Computed values

Tl4SnTe3 (I4/mcm) was studied in r2SCAN, where its D_calc equals 8.35 g cm⁻³, its E_hull (compound itself excluded from the hull) equals 2 meV/atom and its cohesive energy E_c equals 2.64 eV/atom. In the lab, it shows a density of 8.65 g/cm³ (tetragonal, calculated from lattice parameters, X-ray density).